compound, space group, method, electron effective mass [electron masses]
magnesium gallium selenide MgGa2Se4, "P-42m, tetragonal", DFT-HSE06, 0.18
Pb2H2O2ClBr, "P3m1, trigonal", DFT-r2SCAN, 0.55